DFT (r2SCAN) predicts that rhombohedral AuBr₂Li (#166) has a volume of 26 Å³/atom.

MACE-MPA-0+D3(BJ) (machine-learned potential) gives In4GaAs4Sb (Cm) a shear modulus (Hill average) of 20.40 GPa, a Young's modulus (Hill average) of 54.39 GPa, a Poisson's ratio (Hill average) of 0.333, a Vickers hardness (empirical estimate) of 3.080 GPa, a longitudinal speed of sound in a polycrystal of 3.845 km/s and a transverse speed of sound in a polycrystal of 1.923 km/s.

BLYP predicts that a neutral magnesium monovacancy (site 2 of 2) in cubic H₁₆Mg₇Ti (#225) (24-site supercell, all Δμ = 0 relative to the elemental phases) (remark: doubtful: it includes the strain energy of another functional's geometry) has a defect formation energy of 1.7 eV.

DFT (r2SCAN) predicts that ZrMnPt2 (I4/mmm) has a density of states within about 0.4 eV of the Fermi level of 0.554 states/eV per atom, a spin polarisation near the Fermi level of -36.63 % and a largest spin moment on one atom of 4.100 μB.

DFT-LDA predicts that a neutral oxygen monovacancy (next to 1 Al and 2 Ga) in triclinic AlGaIn₂O₆ (#1) (30-site supercell, all Δμ = 0 relative to the elemental phases) (remark: doubtful: it includes the strain energy of another functional's geometry) has a defect formation energy of 4.7 eV.

r²SCAN+SOC gives a neutral palladium monovacancy in tetragonal Au₄Pd₂Sr (#139) (28-site supercell, all Δμ = 0 relative to the elemental phases) a defect formation energy of 1.3 eV.

hybrid DFT (HSE06) gives a (100) slab of tetragonal Co₂GaZn₂ (#127) (thickness t = 8.8 Å) a calculated band gap of 0.0 eV.

DFT (PBEsol) predicts that a (101) slab of MoSi2-type PdTi₂ (#139) (thickness t = 8.8 Å) has a density of states within about 0.2 eV of the Fermi level of 1.096 states/eV per atom.

MACE-MPA-0+D3(BJ) (machine-learned potential) predicts that hexagonal Na₃P₂SbSr₃ (#189) has an elastic constant C44 of 26.09 GPa, a Poisson's ratio (Hill average) of 0.234, a longitudinal speed of sound in a polycrystal of 4.558 km/s, a transverse speed of sound in a polycrystal of 2.686 km/s and an elastic Debye temperature of 297.6 K.

r²SCAN+rVV10 gives a scandium atom occupying a titanium lattice site in hexagonal Co₄TiW (#187) (1-in-6 replacement) (remark: doubtful: it includes the strain energy of another functional's geometry) a substitution energy of 0.3 eV.

MACE-MPA-0 (machine-learned potential) predicts that monoclinic O₈Sb₂TaV (#8) (remark: doubtful: the cell and its end members may not have kept one structure) has an energy of mixing from SbVO4 and SbTaO4 in the Cmc21 structure of 3.260 meV/atom.

DFT (PBEsol) gives a (010) slab of orthorhombic ordered Rb₀.₅K₀.₅Au (#38) (thickness t = 7.0 Å) (remark: doubtful: the cells may differ in a second way, such as a distortion that only some of them made, so their differences needn't come from the stated change) a work function of 2.8 eV.

BEEF-vdW gives a (010) slab of monoclinic CdCu₂GeSSe₃ (#8) (thickness t = 8.0 Å) (remark: doubtful: it includes the strain energy of another functional's geometry) a surface energy of 0.4 J/m2.

DFT (r2SCAN) gives half-Heusler BiPdYb a lattice constant a of 6.703 Å, a density of 10.77 g/cm³, a mean distance to the nearest neighbour of 2.902 Å and a shortest distance between two atoms of 2.902 Å. Measurements on it find a = 6.59 Å (MgAgAs type).

DFT (PBEsol) gives a (010) slab of orthorhombic As₂Sr₃ (#71) (thickness t = 8.9 Å) an electron affinity of 2.9 eV.

MACE-MPA-0 (machine-learned potential) predicts that a neutral Mn vacancy in Hf2MnIr (Fm-3m) (32-atom cell, from the pure elements) has a defect formation energy of 0.5 eV.